At the LAK + Landauer transport level, Ta substituting for Al at the (101)[010] symmetric tilt grain boundary in θ-CuAl2 (1.08 solute atoms per nm²) (remark: the same calculation in r2SCAN missed its lab check on pure metals' clean boundaries; a lower structure of the clean boundary exists; may not be converged) shows a ΔRA relative to the clean boundary of 0.163 fΩ m², an area-specific resistance of 0.840 fΩ m², an average reflection probability R of 44.6 % and a Landauer G/A of 0.5306 ×10¹⁵ S/m².
According to PBEsol + Landauer transport, asymmetric CSL boundary of fcc Cu with an F interstitial, Σ75, 52.2°, (3 4̄ 0)/(2 1̄1 10) (stability rank 33 (of 62 sites, from the most stable down) by ML interatomic potential, 1.04 solute atoms per nm² of area) (remark: the same calculation in r2SCAN missed its lab check on pure metals' clean boundaries; the solute changed the boundary's structure) has a ΔRA relative to the clean boundary of 0.085 fΩ m², an area-specific resistance of 0.280 fΩ m², an average reflection probability R of 24.7 % and a Landauer G/A of 0.8805 ×10¹⁵ S/m².
At the r²SCAN + Landauer transport level, B at the (101̄2)[12̄10] symmetric tilt grain boundary in hcp Ru (interstitial solute, areal density 1.46 nm⁻²) (remark: this method missed its lab check on pure metals' clean boundaries; may not be converged) shows a ΔRA relative to the clean boundary of -0.015 fΩ m², an area-specific resistance of 0.529 fΩ m², an average reflection probability R of 47.9 % and a Landauer G/A of 0.9067 ×10¹⁵ S/m².
According to r²SCAN + Landauer transport, S substituting for Al at the Σ3 (112)[1-10] symmetric tilt grain boundary in CsCl-type RuAl (4.59 solute atoms per nm²) (remark: this method missed its lab check on pure metals' clean boundaries; may not be converged) has a ΔRA relative to the clean boundary of 0.301 fΩ m², an area-specific resistance of 0.956 fΩ m², an average reflection probability R of 56.7 % and a Landauer G/A of 0.5925 ×10¹⁵ S/m².
At the r²SCAN + Landauer transport level, O at the Σ9 (114)[1-10] symmetric tilt grain boundary in bcc Mo (interstitial, 2.37 solute atoms per nm²) (remark: this method missed its lab check on pure metals' clean boundaries) shows a ΔRA relative to the clean boundary of 0.108 fΩ m², an area-specific resistance of 0.998 fΩ m², an average reflection probability R of 55.1 % and a Landauer G/A of 0.5519 ×10¹⁵ S/m².
According to LAK + Landauer transport, Ni substituting for Al at the Σ3 (111)[11̄0] symmetric tilt grain boundary in CsCl-type NiAl (areal solute density 1.76 atoms/nm²) (remark: the same calculation in r2SCAN missed its lab check on pure metals' clean boundaries; may not be converged) has a ΔRA relative to the clean boundary of 0.25 fΩ m², an area-specific resistance of 0.967 fΩ m², an average reflection probability R of 51.0 % and a Landauer G/A of 0.5273 ×10¹⁵ S/m².
According to LAK + Landauer transport, Sc substituting for Al at the Σ5 (210)[001] symmetric tilt grain boundary in L12 Al₃Sc (areal solute density 0.89 atoms/nm²) (remark: the same calculation in r2SCAN missed its lab check on pure metals' clean boundaries; may not be converged) has a ΔRA relative to the clean boundary of 0.26 fΩ m², an area-specific resistance of 1.82 fΩ m², an average reflection probability R of 51.1 % and a Landauer G/A of 0.2811 ×10¹⁵ S/m².